First-principles data

PBE+D3 predicts that a neutral Ge vacancy in Ge2CO2 (space group I-4m2) (25-atom cell) has a net spin magnetic moment per cell of 2 Bohr magnetons and a highest spin magnetic moment among all atomic sites of 0.421 Bohr magnetons.
revPBE gives an O_N center (site 2 of 2) in beta-trisilicon tetranitride (space group #176) (x_O = 4.17%) (remark: doubtful: the moment doesn't fit the electron count, so bands are partly filled on this k-mesh) a net spin magnetic moment per cell of 0.745 Bohr magnetons and a highest spin magnetic moment among all atomic sites of 0.049 Bohr magnetons.
PBE predicts that a V_N^{×} center (site 8 of 8) in GeN4Si2 (space group #6) (supercell size: 28 atoms) (remark: doubtful) has a net spin magnetic moment per cell of 0.302 Bohr magnetons and a highest spin magnetic moment among all atomic sites of 0.050 Bohr magnetons.
PBE+D4 gives F substituting for O (site 2 of 2) in BaO2 (space group Pnma) (1 in 16) a net spin magnetic moment per cell of 1 Bohr magnetons and a highest spin magnetic moment among all atomic sites of 0.305 Bohr magnetons.
r²SCAN predicts that a V_Al^{×} center (site 1 of 2) in Al2InO6Sc (space group #146) (supercell size: 40 atoms) has a net spin magnetic moment per cell of 3 Bohr magnetons and a highest spin magnetic moment among all atomic sites of 0.509 Bohr magnetons.
SCAN gives a Cl_O center (next to 1 Fe and 3 In) in FeIn2MnO6 (space group #187) (x_Cl = 16.7%) (remark: not the ground state) a net spin magnetic moment per cell of 9.237 Bohr magnetons and a highest spin magnetic moment among all atomic sites of 4.196 Bohr magnetons.
PBE predicts that a neutral Li vacancy in LiCrO2 (space group C2/m) (32-atom cell) (remark: doubtful) has a net spin magnetic moment per cell of 0.088 Bohr magnetons and a highest spin magnetic moment among all atomic sites of 2.602 Bohr magnetons.
r²SCAN predicts that a Bi_Pb center in ordered PbZr0.5Ti0.5O3 (space group #99) (1 in every 6 substituted) (remark: doubtful: the moment doesn't fit the electron count, so bands are partly filled on this k-mesh) has a net spin magnetic moment per cell of 0.795 Bohr magnetons and a highest spin magnetic moment among all atomic sites of 0.209 Bohr magnetons.